At the LAK on r²SCAN geometries level, a Ga atom (bonded to 5 O; 2.29 Å from the defect) at interstitial H (charge -1; as a hydroxyl; nearest metals Ga at 2.3 Å, Ga at 2.6 Å, Ga at 2.7 Å, Zn at 3.0 Å and Ga at 3.2 Å) in amorphous Ga-Zn oxide (Ga:Zn = 5:1) (remark: such values missed their lab check; a learned potential made the glass; metals trap two of the electrons; includes a lasting rearrangement of the glass) shows a quadrupole interaction constant C_Q of the ⁷¹Ga nucleus of 9.9 MHz. According to PBEsol, the band of the O-H stretch of weakly hydrogen-bonded OH bonded to Si (one mode per cell) at the reacting site after the step O-H* + O-MoOCl3* → (O)2MoOCl2* + HCl (earlier: MoOCl4 binds at O-H and loses Cl as HCl) on amorphous SiO2 with 4.1 OH per nm² (1.5 nm² cell) (remark: not checked against measurements; one small patch, and a learned potential made the glass; another conformer than in r2SCAN+rVV10; the product may have lower forms; rough, from few k-points) has an IR intensity per cell summed over both in-plane directions of 470 km/mol. At the r2SCAN level, an In atom (with a share of the trapped electrons; neighbours O at 2.13, 2.15, 2.34 and 2.54 Å; nearest metal In at 2.93 Å; 1.7 Å from the defect) at an O vacancy holding one H (charge -1; as H on metal; the missing O was bonded to 3 In; nearest metals In at 1.7 Å, In at 1.9 Å, In at 2.3 Å, Zn at 3.0 Å and In at 3.8 Å) in amorphous In-Zn oxide (In:Zn = 5:1) (remark: such values missed their lab check, which had only other elements; a learned potential made the glass; it may ionize in a larger cell; metals trap two of the electrons, and in HSE06 such forms are almost never as stable as charge +1; the sign means little, as η is near 1) shows a ¹¹⁵In NQCC (C_Q) of -302 MHz and an electric field gradient asymmetry parameter of 0.91. According to r2SCAN, Cl on S's site next to Mo on W's site in 2H-WS2 (P63/mmc) (2H polytype, at the measured lattice, charge +1, atom: Mo with 5 S at 2.39 to 2.40 Å and 1 Cl at 2.46 Å, part of the defect) has a ground-state q_Bader(Mo) of 1.21 e.